Simulation summary

Within optB88-vdW, the point defect W_Sn in Cu3Au-type Pd₃Sn (1 in every 8 substituted) (remark: doubtful: it includes the strain energy of another functional's geometry) is found to have a substitution energy of 2.08 eV. Within r2SCAN meta-GGA, the (100) face of Rb₂NbO₃F in I4mm (10.0 Å thick) is found to have an ionization energy of 3.76 eV. The (001) surface of TaRhP in Pnma (7.1 Å film) was studied in DFT (PBEsol), where its work function equals 4.28 eV. ordered Zr₂.₅Ti₀.₅Pt₂Ni in Pm was studied in r2SCAN meta-GGA (remark: doubtful: the cell and its end members may not have kept one structure), where its energy of mixing from Ti3Pt2Ni and Zr3Pt2Ni in the P21/m structure equals 7.909 meV/atom. Within MEAM (force field), the (111) face of L12 VCo₃ (6.0 Å thick) is found to have a surface energy of 2.15 J/m2. Ta₂WSi₂ in P4/mbm was studied in HISS, where its calculated band gap equals 0.00 eV. Within DFT (PBEsol), a neutral Zn vacancy (5-fold site) in La2AgZn3Ga4 in P-4m2 (30-atom cell, from the pure elements) (remark: doubtful) is found to have a formation energy of 1.28 eV. Within HSE06 hybrid DFT, the (110) face of RhCoZnSn in F-43m (4.3 Å thick) is found to have a net magnetic moment of 0.54 μB/atom. Within r2SCAN meta-GGA, the (001) surface of V11Pt in Immm (18.7 Å film) is found to have a surface energy of 3.06 J/m2. Within r2SCAN meta-GGA, the point defect Ni_Cu (site 1 of 3) in Cu₅In in Cmmm (1 in every 30 substituted) is found to have a density of states within about 0.4 eV of the Fermi level of 0.312 states/eV per atom. Within DFT (PBEsol), the (010) face of Sc₂Zr₂O₇ in C2/m (8.9 Å thick) is found to have a surface energy of 1.03 J/m2. Within r2SCAN meta-GGA, Sr₄Zn in I4/m is found to have a formation energy of -0.05 eV/atom. Within MVS, the (10-10) face of ScAgSe₂ in P-3m1 (16.7 Å thick) is found to have an ionization energy of 5.88 eV. Within HSE06 hybrid DFT, a (0001) film of CoCu₄ (film thickness ~10 Å, {111}-oriented with respect to the parent cubic axes, Ru in place of the outermost Cu) is found to have a density of states within about 0.2 eV of the Fermi level of 0.498 states/eV per atom, a spin polarisation near the Fermi level of -31.45 % and a largest spin moment on one atom of 2.018 μB. Within MACE-MPA-0 (machine-learned potential), ReW₂Ni₁₂ in I4/m is found to have an elastic constant C44 of 142.0 GPa, a highest zone-centre vibration of the computed cell of 251.2 cm⁻¹, an energy of mixing from ReNi4 and WNi4 in the I4/m structure of -4.906 meV/atom, a Poisson's ratio (Hill average) of 0.306, a longitudinal speed of sound in a polycrystal of 5.649 km/s and a transverse speed of sound in a polycrystal of 2.987 km/s. Within DFT (PBEsol), a sheet of SnTiO₃ is found to have a lattice constant a of 5.074 Å and a height between the outermost atoms of 4.363 Å.